Q: What does MVS give for intermetallic TiIrCuAl<sub>6</sub> [P4mm, No. 99]?
A: The DOS within ~0.4 eV of E<sub>F</sub> is 0.392 states/eV per atom.

Task: estimate the HSE06 hybrid DFT result for the (010) Y<sub>2</sub>BiSbO<sub>8</sub> surface [Cmmm, No. 65] (7.2 Å film).
Answer: theoretical bandgap energy 2.4 eV

Task: estimate the DFT (PBEsol) result for the (11-20) intermetallic FeCoNi<sub>2</sub> surface [P-3m1, No. 164] (4.9 Å film).
Answer: work function 4.5 eV

Task: estimate the DFT (PBEsol) result for the (010) LaTaN<sub>2</sub>O surface [P2<sub>1</sub>/m, No. 11] (3.9 Å film).
Answer: ionization energy 4.2 eV

Task: estimate the MS0 result for Na substituting for Mg (Na<sub>Mg</sub>) (site 1 of 3) in ordered Mg<sub>0.75</sub>Zn<sub>0.25</sub>O [Cm, No. 8] (1 in 12) (remark: doubtful: it includes the strain energy of another functional's geometry).
Answer: ΔE<sub>sub</sub> 4.6 eV

Q: What does r2SCAN+D3(BJ) give for a neutral Se antisite on the Te site (Se<sub>Te</sub>) in Hf<sub>3</sub>S<sub>2</sub>SeTe<sub>3</sub> [P31m, No. 157] (27-atom cell)?
A: The average displacement of first-nearest-neighbor atoms away from the defect site is -0.031 Å and the max. displacement of host atoms is 0.039 Å.

Task: estimate the r2SCAN+D3(BJ)-ATM result for a neutral Se interstitial (Se<sub>i</sub>) in ordered CdS<sub>0.375</sub>Se<sub>0.625</sub> [P3m1, No. 156] (48-atom cell, from the pure elements) (remark: doubtful: it includes the strain energy of another functional's geometry).
Answer: formation energy 1.3 eV

Task: estimate the r2SCAN+rVV10 result for Au substituting for Ag (site 2 of 4) in Ag4HgGe2S7 [Cc] (1 in 8).
Answer: ΔE<sub>sub</sub> 0.4 eV

Task: estimate the rev-vdW-DF2 result for a neutral O interstitial in Mo2STe3 [P3m1] (24-atom cell, from the pure elements).
Answer: formation energy 0.4 eV

Task: estimate the HSE06 hybrid DFT result for ordered Mg<sub>0.5</sub>Cd<sub>0.5</sub>Te [Pmn2<sub>1</sub>, No. 31].
Answer: theoretical bandgap energy 2.3 eV

Task: estimate the PET-OMat-S (machine-learned potential) result for the (100) intermetallic MnFe<sub>3</sub> surface [I4/mmm, No. 139] (5.1 Å film).
Answer: surface formation energy 2.6 J/m²

Task: estimate the PET-OMat-S (machine-learned potential) result for Zr<sub>6</sub>TeSe<sub>5</sub> [P-62m, No. 189].
Answer: VRH shear modulus G 74.82 GPa, VRH-averaged elastic modulus E 184.0 GPa, maximum zone-centre phonon frequency ω<sub>max</sub> of the modelled cell 223.0 cm⁻¹, excess enthalpy over a mechanical mixture of P63/mmc ZrTe and P63/mmc ZrSe 19.93 meV atom⁻¹, Hill-averaged Poisson ratio 0.230 and polycrystalline longitudinal sound velocity 5.457 km/s

Q: What does mBEEF give for intermetallic Ti<sub>2</sub>CoNi [Amm2, No. 38]?
A: The DOS within ~0.4 eV of E<sub>F</sub> is 0.756 states/eV per atom.

Task: estimate the TM result for La<sub>5</sub>SiTe<sub>4</sub> [I4/m, No. 87] (remark: doubtful: it includes the strain energy of another functional's geometry).
Answer: ΔH<sub>f</sub> -1.5 eV per atom

Task: estimate the DFT (PBEsol) result for Ra<sub>4</sub>Mg<sub>4</sub>SbP<sub>3</sub>H<sub>4</sub> [P3m1, No. 156].
Answer: volume 23 Å³ per atom

Task: estimate the DFT (PBEsol) result for a neutral vanadium antisite on the Ru site in intermetallic V<sub>6</sub>RuPd [Pm-3, No. 200] (32-atom cell, from the pure elements).
Answer: formation energy 1.0 eV

Q: What does PET-OMat-S (machine-learned potential) give for intermetallic Hf<sub>2</sub>RuAu<sub>6</sub> [C2/m, No. 12]?
A: The frequency of the lowest Γ-point optical mode (negative values denote imaginary frequencies) is 55.26 cm⁻¹.

Task: estimate the HSE06 hybrid DFT result for the (100) surface of LaRhPdGa2 [P4/nmm] (8.7 Å film).
Answer: work function 3.7 eV

Task: estimate the r2SCAN meta-GGA result for a neutral missing Mn atom (v<sub>Mn</sub>) (11-fold site) in manganese phosphide (Mn<sub>7</sub>P<sub>4</sub>) [P-6m2, No. 187] (33-atom cell).
Answer: DOS within ~0.4 eV of E<sub>F</sub> 0.526 states/eV per atom, degree of spin polarisation around E<sub>F</sub> -17.28 %, net magnetic moment of the simulation cell (spin only) 53.72 μB and maximum spin magnetic moment on a single atom 3.951 μB

Q: What does vdW-DF3-opt1 give for the (100) intermetallic Nb<sub>5</sub>Au surface [Cmmm, No. 65] (9.2 Å film)?
A: The DOS within ~0.2 eV of E<sub>F</sub> is 1.177 states/eV per atom.

Q: What does HSE06 hybrid DFT give for the (010) face of scandium aluminum niobium oxide (Sc<sub>2</sub>AlNbO<sub>7</sub>) [Cm, No. 8] (4.4 Å film)?
A: The theoretical bandgap energy is 5.0 eV.

Q: What does HSE06 hybrid DFT give for the (010) surface of IrRh2In3 [Cmmm] (6.6 Å film)?
A: The DOS within ~0.2 eV of E<sub>F</sub> is 0.374 states/eV per atom.

Q: What does DFT (PBEsol) give for intermetallic EuFe<sub>4</sub>Al<sub>8</sub> [I4/mmm, No. 139]?
A: The DOS within ~0.4 eV of E<sub>F</sub> is 1.026 states/eV per atom, the degree of spin polarisation around E<sub>F</sub> is 22.55 % and the maximum spin magnetic moment on a single atom is 6.529 μB.

Q: What does r2SCAN+D3(BJ) give for a neutral missing Te atom (v<sub>Te</sub>) in ordered Hf<sub>0.75</sub>Ti<sub>0.25</sub>Se<sub>1.5</sub>Te<sub>0.5</sub> [P2/m, No. 10] (24-atom cell)?
A: The average displacement of first-nearest-neighbor atoms away from the defect site is -0.037 Å and the max. displacement of host atoms is 0.062 Å.

Task: estimate the N12 result for the (110) surface of Mg3Zn3Ga2 [Cmcm] (7.7 Å film).
Answer: work function 3.4 eV

Q: What does r2SCAN+SOC give for Ga substituting for Zn (Ga<sub>Zn</sub>) (site 1 of 2) in magnesium cadmium zinc oxide (MgCdZn<sub>4</sub>O<sub>6</sub>) [P3, No. 143] (1 in 12)?
A: The theoretical maximum gap around the Fermi energy is 1.301 eV and the theoretical HOMO-LUMO gap is 0.000 eV.

Q: What does DFT (PBEsol) give for the (110) half-Heusler MgPdSb surface [F-43m, No. 216] (11.1 Å film)?
A: The surface formation energy is 1.0 J/m².

Task: estimate the HSE06 hybrid DFT result for Mn substituting for Fe (Mn<sub>Fe</sub>) in chromium iron aluminum carbide (CrFe<sub>2</sub>AlC) [P4/mmm, No. 123] (1 in 12).
Answer: DOS within ~0.4 eV of E<sub>F</sub> 0.290 states/eV per atom, degree of spin polarisation around E<sub>F</sub> -10.82 %, net magnetic moment of the simulation cell (spin only) 44.94 μB and maximum spin magnetic moment on a single atom 3.419 μB

Q: What does r2SCAN+D3(BJ)-ATM give for lanthanum palladium gallium nitride (LaPdGaN) [P4/nmm, No. 129]?
A: The DOS within ~0.4 eV of E<sub>F</sub> is 0.326 states/eV per atom.

Task: estimate the r2SCAN meta-GGA result for the (100) intermetallic Co<sub>3</sub>PtPd<sub>2</sub> surface [C2/m, No. 12] (10.9 Å film).
Answer: magnetization M 1.2 μB per atom

Q: What does PET-OMAD-S (machine-learned potential) give for yttrium nickel germanide (YNiGe<sub>3</sub>) [Cmmm, No. 65]?
A: The volume is 18 Å³ per atom.

Task: estimate the MACE-MPA-0 (machine-learned potential) result for BaRhTeO<sub>6</sub> [P312, No. 149].
Answer: ΔH<sub>f</sub> -1.7 eV per atom